{"compound": "rhombohedral K₃Na₃GeI₈", "space_group": "R-3m, no. 166", "method": "r2SCAN+rVV10", "occupied I 5p band center relative to the valence band maximum [eV]": -1.35}
{"compound": "monoclinic Tl₅IF₄", "space_group": "C2/m, no. 12", "method": "r2SCAN+rVV10", "electron effective mass along a direction 15° from [101] [m_0]": 0.28, "electron effective mass along b [m_0]": 0.31, "electron effective mass along a direction 4° from [10−1] [m_0]": 0.38}
{"compound": "Sr3Zn2Sn4", "space_group": "C2/m", "method": "r²SCAN", "second-order elastic constant C46 [GPa]": -5.2}
{"compound": "monoclinic Na₂Ag₂CuCl₆", "space_group": "C2/m, no. 12", "method": "r²SCAN", "shortest Cu–Cl distance [Å]": 2.26, "shortest Ag–Cl distance [Å]": 2.63, "shortest Na–Cl distance [Å]": 2.76}
{"compound": "monoclinic C₁₂H₁₀CdCl₂N₆S₂", "space_group": "P2/c, no. 13", "method": "r2SCAN+rVV10", "E(VB) − E(VB−1) [eV]": 0.00}
{"compound": "rhombohedral NaNpPo₂", "space_group": "R-3m, no. 166", "method": "r2SCAN+rVV10", "average Bader charge of Na [e]": 0.85, "average Bader charge of Np [e]": 1.59, "average Bader charge of Po [e]": -1.22}
{"compound": "Ti2NbGe", "space_group": "P4/mmm", "method": "r²SCAN", "DOS at the Fermi level [per eV per atom]": 0.62}
{"compound": "ottemannite tin sesquisulfide", "method": "r2SCAN+rVV10", "CBM effective mass [m_0]": 0.66}